Simulation summary

Within LDA, GaAlN2 in P3m1 is found to have a theoretical direct band gap of 3.076 eV.

Within HSE06@PBE, ordered W$_{0.5}$Mo$_{0.5}$O$_3$ in P2$_1$ is found to have a theoretical direct band gap of 2.849 eV.

ordered Mg$_{0.5}$Cd$_{0.5}$Se$_{0.75}$Te$_{0.25}$ in P3m1 ((0001) in-plane biaxial strain of +3.6%, no out-of-plane cell relaxation) was studied in PBE0, where its theoretical direct band gap equals 2.372 eV.

Pb2HfTiO6 in Pmm2 was studied in HSE06, where its theoretical direct band gap equals 3.691 eV.

Al3 N4 Y1 in Pmmm was studied in RPBE, where its theoretical direct band gap equals 1.626 eV.

A freestanding sheet of ordered W$_{0.5}$Mo$_{0.5}$Se$_2$ (strained +3% along both in-plane axes) was studied in WC, where its theoretical direct band gap equals 1.283 eV.

Within RPBE, Ba2AlTaO6 in Fm-3m (started as C2/m) is found to have a theoretical direct band gap of 3.539 eV.

W2Mo2S3Se5 in P3m1 (+0.75% biaxial strain in the (0001) plane) was studied in PBEsol, where its theoretical direct band gap equals 1.031 eV.